DFT results

| Crystal | Symmetry | System | experiment | Functional | Remark | Result |
|---|---|---|---|---|---|---|
| V4GaC2P | P-6m2 | - | - | r2SCAN+D3(BJ)-ATM | - | density of states within about 0.2 eV of the Fermi energy 0.492 states/eV per atom |
| CuPt2Sc | I4/mmm | - | - | HSE06 hybrid DFT | - | elastic constant C13 147.9 GPa; elastic constant C33 237.8 GPa; elastic constant C44 88.74 GPa; Voigt-Reuss-Hill Poisson ratio ν_VRH 0.319; longitudinal wave speed c_L in a polycrystal 4.466 km s⁻¹; polycrystalline transverse sound velocity 2.302 km s⁻¹ |
| TaAlO4 | Cmmm | in the unit cell of GaTaO4 | - | r2SCAN meta-GGA | - | mean nearest-neighbour distance 1.979 angstrom; average distance from the Al site to its 6 nearest neighbors 1.978 angstrom |
| zinc blende ZnSe | F-43m | uniaxial strain ε = -1.5% along [001] | unstrained ZnSe (F-43m): electronic permittivity = 6.2, refractive index = 2.4 (mean value) | r2SCAN+D3(BJ)-ATM | - | lowest Γ-point phonon frequency excluding acoustic modes (imaginary reported as negative) 208.9 1/cm; ⟨ε_∞⟩ 6.393; polarization-averaged long-wavelength refractive index 2.528 |
| Zn2CdSeTe2 | P2 | uniaxial strain ε = -1.2% along [010] | - | PBEsol+U | doubtful: the gap is so narrow that the bands may be crossed or inverted | theoretical electronic band gap 0.09 eV |
| Cu2YLaO2Te2 | P4mm | - | - | TASK | - | hole effective mass (harmonic mean over directions) 0.496 m_e |
| Be5HgCdS7 | R3m | - | - | r2SCAN meta-GGA | - | hole effective mass (harmonic mean over directions) 0.777 m_e |
| NbTiO4 | I-4m2 | uniaxial strain ε = +1% along [001] | - | DFT (PBEsol) | - | net magnetic moment μ 0.10 μB/atom |
| Ru2MoNb3 | Cmmm | under biaxial strain of +1.5% in the (001) plane | - | AM05 | - | theoretical electronic band gap 0.00 eV |
| ordered HfGeSe0.75S0.25 | I4mm | - | - | r2SCAN meta-GGA | - | highest Γ-point phonon frequency of the simulation cell 255.9 1/cm; HfGeSe–HfGeS mixing energy (P4/nmm endmembers as reference) 8.974 meV per atom |
| HfTiAg | P4/nmm | - | - | PBEsol+DMFT | - | largest persistent d-electron local moment in the paramagnet 0.197 μ_B; max. d-shell μ_inst 1.655 μ_B; mass enhancement factor 1.130 |
| Rb2NaTlI4 | P2/m | - | - | DFT (PBEsol) | - | polycrystalline transverse sound velocity 1.189 km s⁻¹; Debye characteristic temperature from elastic data 113.2 K |